First-principles data

Crystal & Symmetry & System & Theory & Remark & Result & experiment \\
\hline
w-aluminum nitride & - & - & PBEsol+D3(BJ) & - & theoretical smallest direct gap 3.914 eV & band gap 6.2 eV (2H, 300 K) \\
SnSiGe4N8 & Pm, monoclinic & - & DFT-PBEsol & - & mean interatomic distance between tin and its 4 nearest neighbouring atoms 1.990 angstrom; mean interatomic distance between silicon and its 4 nearest neighbouring atoms 1.788 angstrom & - \\
rutile HfO2 & P42/mnm & (001) surface, 4.9 Å film & HSE06@PBE & - & conduction band minimum below the vacuum level 1.91 eV & HfO2 (phase not stated): electron affinity 2.7 eV \\
KSbO3 & R-3 & (11-20) surface, 8.1 Å film & DFT-PBEsol & - & mean nearest-neighbor separation 2.091 angstrom; distance between the top and bottom atomic planes of the slab 8.063 angstrom; shortest interatomic distance 1.860 angstrom & - \\
Ta6GeSi & Pm-3 & - & DFT (LDA) & - & density of states within about 0.4 eV of the Fermi energy 0.965 states/eV per atom & - \\
Cu2In2HfSnO8 & Imm2 & - & DFT (LDA) & - & enthalpy of formation -1.83 eV per atom & - \\
SnSTe & P3m1, trigonal & nanosheet, 1L nanosheet & r2SCAN+D3(BJ) & - & energy of cleavage 0.32 J/m² & - \\
InLu3N4 & C2/m, monoclinic & neutral N vacancy (next to 2 In and 4 Lu), 32-atom supercell & DFT-PBEsol & doubtful & theoretical widest gap in the density of states around E_F 0.491 eV; theoretical E_LUMO − E_HOMO 0.000 eV & - \\
Ta2NbW3C5 & P1 & - & revPBE & doubtful: it includes the strain energy of another functional's geometry & energy of mixing ΔE_mix (reference states: Nb3W3C5 and Ta3W3C5, both in space group Cm) -2.499 meV atom⁻¹ & - \\
Zn4Hg2CdBeSe4Te4 & Fmm2, orthorhombic & - & PET-OMat-S+D3(BJ) (machine-learned potential) & - & arithmetic mean of the Voigt and Reuss shear moduli 19.65 GPa; Young's modulus E in the Hill approximation 52.18 GPa; highest phonon frequency at q = 0 for the cell used in the calculation 460.1 1/cm; energy of mixing ΔE_mix (reference states: CdHgZn2Se2Te2 and BeHgZn2Se2Te2, both in space group Pmm2) 2.871 meV atom⁻¹ & - \\
VTaC2 & R-3m & (10-10) surface, 3.5 Å film & DFT (LDA) & - & density of states within about 0.2 eV of the Fermi energy 0.588 states/eV per atom & - \\
NbTiC(11-20) surface & P3m1, trigonal & thickness t = 7.6 Å & DFT-PBEsol & - & γ_surf 3.03 J/m² & - \\